Simulation summary

## A15 Nb$_3$Ir
HISS results
DOS within ~0.4 eV of E$_F$: 0.431 states/eV per atom

## L12 Fe3Pt (space group Pm-3m), Ag substituting for Fe, 1 in 24
PBEsol results
length of lattice vector a: 3.689 Å
mean dopant–neighbour distance over the 12 closest atoms: 2.667 Å
volumetric strain based on volume per atom: 1.314 %

## RbAu2PSe4 (space group I222), (010) surface, 8.0 Å film
HSE06 results
computed energy band gap: 2.94 eV

## Hf1 S6 Se2 Zr3 (space group P1), neutral lithium at an interstitial site (Li$_{\mathrm{i}}$), 24 atoms per supercell, pure elements as reference
HSE06+D3(BJ) results
remark: doubtful: it includes the strain energy of another functional's geometry
E$_{form}$: -1.97 eV

## Al3 Cu3 Ni2 (space group P$\bar{6}$2m), neutral missing copper atom (VCu), 24 atoms/cell
r2SCAN+rVV10 results
DOS within ~0.4 eV of E$_F$: 0.326 states/eV per atom

## PtAu4 (space group I4/m), (101) surface, 6.9 Å film
AM05 results
computed energy band gap: 0.00 eV

## Hg1 P2 (space group P$\bar{3}$m1), neutral missing mercury atom (VHg), 27 atoms/cell
r2SCAN+D3(BJ) results
DOS within ~0.4 eV of E$_F$: 0.043 states/eV per atom

## tetragonal germania
r2SCAN0 results
computed width of the largest electronic gap close to E$_F$: 5.430 eV
computed gap between the highest occupied and lowest unoccupied levels: 5.430 eV
lab value: band gap = 4.68 eV (rutile)

## Ag2 F4 Pd1, (010) thin film, thickness ≈ 9 Å, indices referred to the ordered cell, Br substituted for the outermost F
BLYP results
VBM depth below vacuum: 5.38 eV

## Ga7 Zr3 (space group C2/m), (100) slab, 15.0-Å-thick slab
PBEsol results
surface energy σ: 1.55 J/m²

## Al1 Pt6 Sc1 (space group P4/mmm), neutral aluminum on the scandium site (AlSc), 32 atoms/cell
HSE06 results
DOS within ~0.4 eV of E$_F$: 0.465 states/eV per atom

## Fe2 Ge2 Y1 (space group I4/mmm), cobalt substituting for iron (CoFe), site fraction 1/10
r2SCAN results
DOS within ~0.4 eV of E$_F$: 0.678 states/eV per atom
spin polarization P close to the Fermi level: -33.00 %
total spin moment per cell: 21.1 μB
maximum local spin moment: 2.424 μB

## C2 P1 Ta4 Zn1 (space group P$\bar{6}$m2), gallium substituting for zinc (GaZn), site fraction 1/4
PBEsol results
DOS within ~0.4 eV of E$_F$: 0.325 states/eV per atom

## Cr1 Mo1 O8 Sm2 (space group I$\bar{4}$m2)
HSE06 results
computed energy band gap: 0.00 eV

## Al1 In6 P7 (space group C2), lead substituting for indium (PbIn) (site 3 of 3), site fraction 1/12
r2SCAN results
energy of substitution: 1.70 eV

## Hg1 S2 Sn1 (space group P$\bar{1}$)
HSE06 results
remark: doubtful: it includes the strain energy of another functional's geometry
formation enthalpy: -0.23 eV per atom

## D019 Ti$_3$Sn (space group P6$_3$/mmc), vanadium substituting for tin, site fraction 1/6
r2SCAN+D3(BJ)+SOC results
DOS within ~0.4 eV of E$_F$: 1.057 states/eV per atom

## C2 Nb3 Sn2 Ti1 (space group P3m1)
HSEsol results
DOS within ~0.4 eV of E$_F$: 0.383 states/eV per atom

## ordered Ga$_{0.25}$Al$_{0.75}$As (space group R3m), neutral missing arsenic atom (VAs) (site 8 of 8), 48 atoms/cell
PBEsol+D3 results
remark: doubtful: the moment doesn't fit the electron count, so bands are partly filled on this k-mesh
total spin moment per cell: 0.755 μB
maximum local spin moment: 0.214 μB

## Ag1 Rh2 Y5 (space group Fmmm), copper substituting for silver (CuAg), site fraction 1/4
HSE06 results
DOS within ~0.4 eV of E$_F$: 0.709 states/eV per atom

## Ba1 Ga2 O7 Sb2 (space group R32)
SevenNet-0 (machine-learned potential) results
frequency of the highest optical mode at Γ in the computed cell: 810.6 1/cm

## Ga2 Pt1 Rh3 (space group P2/m), neutral missing rhodium atom (VRh) (12-fold site), 24 atoms/cell
OFR2 results
DOS within ~0.4 eV of E$_F$: 0.735 states/eV per atom

## Y3Pd2Al (space group P4/mmm), (110) surface, 4.9 Å film
MS-B86bl results
DOS within ~0.2 eV of E$_F$: 0.649 states/eV per atom

## Ca1 In1 Pd1 Pt1 (space group F$\bar{4}$3m), (110) slab, 9.4-Å-thick slab
r2SCAN+SOC results
vacuum work function: 3.11 eV

## Ag1 Al2 Zr2 (space group P4/mbm)
EAM (force field) results
remark: doubtful: it relaxed to a cell whose proportions differ from the given one's by over 8%; without LO-TO splitting
maximum zone-center phonon frequency (no LO-TO splitting): 328 1/cm

## La2Sn2O7 (space group Fd-3m), Sr substituting for La, 1 in 8
optB88-vdW results
remark: doubtful: the moment doesn't fit the electron count, so bands are partly filled on this k-mesh
total spin moment per cell: 0.735 μB
maximum local spin moment: 0.085 μB

## RhPdZnAl (space group P4mm)
r2SCAN results
length of lattice vector a: 3.021 Å
cell length c: 5.957 Å
density: 9.213 g/cm^3
average nearest-neighbour interatomic distance: 2.582 Å
shortest nearest-neighbor distance: 2.545 Å

## Cr1 K1 Na2 O4 (space group I$\bar{4}$2m), (100) slab, 8.6-Å-thick slab
PBEsol results
net spin moment: 0.12 μ_B/atom

## Mo1 Ti4 (space group P2$_1$/m), (010) slab, 8.7-Å-thick slab
r2SCAN results
vacuum work function: 4.21 eV

## CdPo (cadmium polonide) (space group F$\bar{4}$3m), (110) slab, 9.5-Å-thick slab
r2SCAN results
average nearest-neighbour interatomic distance: 2.874 Å
film thickness (nucleus to nucleus): 7.687 Å
shortest nearest-neighbor distance: 2.868 Å

## Mn2 Pt5 Zn1 (space group Pbam), (100) slab, 13.6-Å-thick slab
r2SCAN results
surface energy σ: 2.11 J/m²

## Rb2HfF6 (space group P-3m1), (11-20) surface, 6.1 Å film
HSE06 results
computed energy band gap: 8.05 eV